formula  space group  functional  result
cubic Rb2UPuO6  Fm-3m  r2SCAN  DOS effective mass md* of the conduction band 4.2 mₑ; effective density of states in the conduction band at 300 K 2.2e+20 cm^-3; energy distance to the next-lowest conduction band with the same spin orientation 0.02 eV; separation between the spin-up and spin-down conduction band minima 0.10 eV; effective mass of holes 5.0 mₑ; mdh* 5.3 mₑ
cubic Cs2GeCl6  Fm-3m  r2SCAN+rVV10  DOS effective mass md* of the conduction band 0.61 mₑ; effective density of states in the conduction band at 300 K 1.2e+19 cm^-3; energy separation between the two lowest conduction bands 4.26 eV; effective mass of holes 2.7 mₑ; mdh* 9.2 mₑ; NV (300 K) 7e+20 cm^-3
orthorhombic SrGeOS  Pbcm  r2SCAN  DOS effective mass md* of the conduction band 0.80 mₑ; effective density of states in the conduction band at 300 K 1.8e+19 cm^-3; energy separation between the two lowest conduction bands 0.47 eV; effective mass of holes 2.2 mₑ; mdh* 3.8 mₑ; NV (300 K) 1.9e+20 cm^-3
C26H22CuN4O10  P-1  r2SCAN+rVV10  DOS effective mass md* of the conduction band 12 mₑ; effective density of states in the conduction band at 300 K 1e+21 cm^-3; energy distance to the next-lowest conduction band with the same spin orientation 0.09 eV; separation between the spin-up and spin-down conduction band minima 0.00 eV; effective mass of holes 32 mₑ; mdh* 6.8 mₑ
trigonal Ca3P6O6N8  P-3  r2SCAN  DOS effective mass md* of the conduction band 0.96 mₑ; effective density of states in the conduction band at 300 K 2.4e+19 cm^-3; energy separation between the two lowest conduction bands 0.57 eV; effective mass of holes 1.6 mₑ; mdh* 2.8 mₑ; NV (300 K) 1.2e+20 cm^-3
rhombohedral ScAl(BO3)2  R-3  r2SCAN  DOS effective mass md* of the conduction band 8.4 mₑ; effective density of states in the conduction band at 300 K 6.1e+20 cm^-3; energy separation between the two lowest conduction bands 0.10 eV; effective mass of holes 2.1 mₑ; mdh* 3.9 mₑ; NV (300 K) 1.9e+20 cm^-3
MnOsSb2O6  P21/c  r2SCAN+U  DOS effective mass md* of the conduction band 3.0 mₑ; effective density of states in the conduction band at 300 K 1.3e+20 cm^-3; energy distance to the next-lowest conduction band with the same spin orientation 0.00 eV; separation between the spin-up and spin-down conduction band minima 1.39 eV; effective mass of holes 1.7 mₑ; mdh* 1.9 mₑ
PbPmInBr6  P-31c  r2SCAN+rVV10  DOS effective mass md* of the conduction band 4.9 mₑ; effective density of states in the conduction band at 300 K 2.7e+20 cm^-3; energy separation between the two lowest conduction bands 0.00 eV; effective mass of holes 1.4 mₑ; mdh* 1.4 mₑ; NV (300 K) 4.2e+19 cm^-3
triclinic W2OF8  P1  r2SCAN+U+rVV10  DOS effective mass md* of the conduction band 6.7 mₑ; effective density of states in the conduction band at 300 K 4.4e+20 cm^-3; energy distance to the next-lowest conduction band with the same spin orientation 0.02 eV; effective mass of holes 7.1 mₑ; mdh* 11 mₑ; NV (300 K) 9.1e+20 cm^-3
triclinic HgZn2NpO6  P-1  r2SCAN  DOS effective mass md* of the conduction band 4.8 mₑ; effective density of states in the conduction band at 300 K 2.6e+20 cm^-3; energy distance to the next-lowest conduction band with the same spin orientation 0.08 eV; mdh* 38 mₑ; NV (300 K) 5.8e+21 cm^-3; spacing between the uppermost valence band and the next one of like spin 0.44 eV
rhombohedral Na2Nb2MoS6  R32  r2SCAN  DOS effective mass md* of the conduction band 2.3 mₑ; effective density of states in the conduction band at 300 K 8.8e+19 cm^-3; energy separation between the two lowest conduction bands 0.13 eV; effective mass of holes 1.1 mₑ; mdh* 1.8 mₑ; NV (300 K) 5.9e+19 cm^-3
monoclinic Na2LiGdI6  C2  r2SCAN+rVV10  DOS effective mass md* of the conduction band 30 mₑ; effective density of states in the conduction band at 300 K 4.1e+21 cm^-3; energy distance to the next-lowest conduction band with the same spin orientation 0.03 eV; separation between the spin-up and spin-down conduction band minima 0.77 eV; effective mass of holes 1.8 mₑ; mdh* 2.5 mₑ
TmAgTe2  P-421m  r2SCAN+rVV10  DOS effective mass md* of the conduction band 0.84 mₑ; effective density of states in the conduction band at 300 K 1.9e+19 cm^-3; energy separation between the two lowest conduction bands 0.02 eV; effective mass of holes 0.42 mₑ; mdh* 0.41 mₑ; NV (300 K) 6.6e+18 cm^-3
orthorhombic PuOsH5  Cmcm  r2SCAN  DOS effective mass md* of the conduction band 4.8 mₑ; effective density of states in the conduction band at 300 K 2.6e+20 cm^-3; energy distance to the next-lowest conduction band with the same spin orientation 0.07 eV; effective mass of holes 13 mₑ; mdh* 18 mₑ; NV (300 K) 1.9e+21 cm^-3
α-TbB3O6  -  r2SCAN  DOS effective mass md* of the conduction band 6.1 mₑ; effective density of states in the conduction band at 300 K 3.8e+20 cm^-3; energy separation between the two lowest conduction bands 0.25 eV; effective mass of holes 2.2 mₑ; mdh* 3.5 mₑ; NV (300 K) 1.6e+20 cm^-3
elpasolite K2NaAlH6  -  r2SCAN  DOS effective mass md* of the conduction band 0.41 mₑ; effective density of states in the conduction band at 300 K 6.5e+18 cm^-3; energy separation between the two lowest conduction bands 3.01 eV; effective mass of holes 1.1 mₑ; mdh* 2.3 mₑ; NV (300 K) 8.9e+19 cm^-3
trigonal CdCo2F6  P-31m  r2SCAN+U  DOS effective mass md* of the conduction band 0.50 mₑ; effective density of states in the conduction band at 300 K 8.7e+18 cm^-3; energy distance to the next-lowest conduction band with the same spin orientation 0.79 eV; effective mass of holes 15 mₑ; mdh* 18 mₑ; NV (300 K) 1.9e+21 cm^-3
monoclinic GeSb4S7  P2_1/m  r2SCAN+rVV10  DOS effective mass md* of the conduction band 0.59 mₑ; effective density of states in the conduction band at 300 K 1.2e+19 cm^-3; energy separation between the two lowest conduction bands 0.19 eV; effective mass of holes 1.4 mₑ; mdh* 1.7 mₑ; NV (300 K) 5.7e+19 cm^-3
monoclinic RbYGeS3  P2_1/m  r2SCAN+rVV10  DOS effective mass md* of the conduction band 1.6 mₑ; effective density of states in the conduction band at 300 K 5.3e+19 cm^-3; energy separation between the two lowest conduction bands 0.77 eV; effective mass of holes 1.0 mₑ; mdh* 4.4 mₑ; NV (300 K) 2.3e+20 cm^-3
orthorhombic CrF5  P2_12_12_1  r2SCAN+U+rVV10  DOS effective mass md* of the conduction band 25 mₑ; effective density of states in the conduction band at 300 K 3.2e+21 cm^-3; energy distance to the next-lowest conduction band with the same spin orientation 0.00 eV; effective mass of holes 25 mₑ; mdh* 20 mₑ; NV (300 K) 2.2e+21 cm^-3
SrGaF5  P212121  r2SCAN  DOS effective mass md* of the conduction band 0.57 mₑ; effective density of states in the conduction band at 300 K 1.1e+19 cm^-3; energy separation between the two lowest conduction bands 0.54 eV; effective mass of holes 8.0 mₑ; mdh* 9.7 mₑ; NV (300 K) 7.5e+20 cm^-3
triclinic Ca2NbVO6  P-1  r2SCAN+U  DOS effective mass md* of the conduction band 1.9 mₑ; effective density of states in the conduction band at 300 K 6.3e+19 cm^-3; energy distance to the next-lowest conduction band with the same spin orientation 0.63 eV; effective mass of holes 6.3 mₑ; mdh* 11 mₑ; NV (300 K) 8.8e+20 cm^-3
AcCrPoO6  P-31c  r2SCAN  DOS effective mass md* of the conduction band 2.0 mₑ; effective density of states in the conduction band at 300 K 7.3e+19 cm^-3; energy distance to the next-lowest conduction band with the same spin orientation 0.03 eV; effective mass of holes 5.9 mₑ; mdh* 7.0 mₑ; NV (300 K) 4.7e+20 cm^-3
cubic Cd4Be3Si3O12Te  P-43n  r2SCAN  DOS effective mass md* of the conduction band 0.38 mₑ; effective density of states in the conduction band at 300 K 5.8e+18 cm^-3; energy separation between the two lowest conduction bands 1.97 eV; effective mass of holes 9.5 mₑ; mdh* 24 mₑ; NV (300 K) 3e+21 cm^-3